Computed values

At the r2SCAN on HSE06 geometries level, S(N)–Ti(Al) in w-aluminum nitride (charge +1, spin 1/2, about Cs symmetry, nucleus: Ti with 4 N at 1.91 to 2.38 Å and 1 S at 2.36 Å, part of the defect and with the most spin) shows a net spin within the atom's Voronoi cell of 0.806 electrons.

According to r2SCAN on HSE06 geometries, C(O)–Ta(Hf) in baddeleyite-type hafnium oxide (charge 0, spin 1/2, on the O site with 4 Hf at a mean 2.20 Å, about C1 symmetry, nucleus: Ta with 6 O at 1.96 to 2.26 Å and 1 C at 2.03 Å, part of the defect, 2.03 Å from the atom with the most spin) (remark: this charge is never the stable one) has a net spin within the atom's Voronoi cell of -0.008 electrons.

At the PBEsol on HSE06 geometries level, a vanadium-for-Si substitution in 3C-silicon carbide in No. 216 (3C polytype, charge -1, spin 1, about Td symmetry, nucleus: Si with 4 C at 1.89 Å, 5.34 Å from the atom with the most spin, mean of 12 alike) (remark: not a gapped ground state in this method) shows a net spin within the atom's Voronoi cell of 0.006 electrons.

At the DD-PBE0 on HSE06 geometries level, the point defect W(Si) in diamond cubic silicon in No. 227 (charge -1, spin 1/2, about D2d symmetry, nucleus: Si with 4 Si at 2.35 to 2.36 Å, 3.87 Å from the atom with the most spin, mean of 4 alike) shows a net spin within the atom's Voronoi cell of 0.019 electrons.

At the DFT-HSE06 level, W(Hf)–Y(Hf) in HfZrO4 (HZO) in No. 7 (polar orthorhombic phase, Hf and Zr in alternate (001) planes, charge -1, spin 1, about C1 symmetry, nucleus: Hf with 7 O at 2.05 to 2.25 Å, 3.53 Å from the atom with the most spin) shows a net spin within the atom's Voronoi cell of 0.002 electrons and an integrated d spin density inside the atomic PAW sphere of 0.001 electrons.

According to PBEsol on HSE06 geometries, C(O)–Sc(Zr) in m-zirconia (charge +1, spin 1, on the O site with 3 Zr at a mean 2.09 Å, about C1 symmetry, nucleus: Zr with 6 O at 2.04 to 2.33 Å and 1 C at 2.46 Å, 2.46 Å from the atom with the most spin) has a net spin within the atom's Voronoi cell of 0.098 electrons.

According to r2SCAN on HSE06 geometries, Mn(Ga)–Li(i) in hexagonal gallium nitride (charge 0, spin 5/2, about Cs symmetry, nucleus: Ga with 4 N at 1.91 to 1.97 Å, 3.04 Å from the atom with the most spin) has a net spin within the atom's Voronoi cell of 0.009 electrons.

At the r2SCAN on HSE06 geometries level, the point defect Cu(Hf) in zircon-type hafnium silicate (charge -1, spin 1, about C2v symmetry, nucleus: Si with 4 O at 1.63 Å, 3.39 Å from the atom with the most spin, mean of 2 alike) shows a net spin within the atom's Voronoi cell of 0.003 electrons.